DFT results

Compound & Space group & System & Theory & Remark & Result \\
\hline
tetragonal ScCuAg$_2$ & P4mm & - & DFT (PBEsol) & without LO-TO splitting & highest phonon wavenumber at q = 0 (without LO–TO splitting) 223 cm^-1 \\
GeSi3 & Pmmn & +1.5% biaxial strain in the (001) plane & hybrid DFT (HSE06) & - & calculated smallest direct gap 1.081 eV \\
rhombohedral Sn$_2$SeTe & R$\bar{3}$m & - & DFT-LDA & - & average volume per atom 28 A^3/atom \\
Cs2CaCdBi2 & P-4m2 & - & PET-OMAD-S (machine-learned potential) & - & average volume per atom 40 A^3/atom \\
Mo2Si & P-31m & - & DFT (r2SCAN) & - & ΔE$_f$ 0.3 eV/atom \\
tetragonal ZrAl$_2$Si & I4/mmm & - & DFT (PBEsol) & - & lowest zone-centre optic mode frequency (negative when imaginary) 117.1 cm^-1; basal-plane ρ$_e$-ph at 300 K 31.25 μΩ-cm; phonon-limited electrical resistivity ρ$_c$ at 300 K 19.96 μΩ-cm; electron-phonon mass enhancement parameter λ 0.589; electronic mean free path at T = 300 K 5.423 nm \\
tetragonal YFeSi & P4/nmm & - & hybrid DFT (HSE06) & - & ΔE$_f$ -0.3 eV/atom \\
hexagonal YScPt$_4$Al$_2$ & P$\bar{6}$m2 & - & DFT (r2SCAN) & - & a 4.274 Å; unit cell dimension c 9.005 Å; theoretical density 11.29 g/cm3; average nearest-neighbor distance ⟨d$_{NN}$⟩ 2.657 Å \\
monoclinic HfSnSe$_4$ & Cm & - & HSE06+D3(BJ) & - & average volume per atom 24 A^3/atom \\
tetragonal Ta$_3$Nb$_2$Ag & P4/mmm & - & DFT (PBEsol) & - & average volume per atom 18 A^3/atom \\
WSTe & R3m & +1% biaxial strain in the (0001) plane & r²SCAN+D3(BJ) & - & out-of-plane strain ε$_⊥$ for the (0001) orientation -0.515 % \\
monoclinic Ba$_4$PtP & P2/m & under biaxial strain of +1% in the (010) plane, other dimensions fixed & DFT (PBEsol) & - & lowest zone-centre optic mode frequency (negative when imaginary) 44.89 cm^-1 \\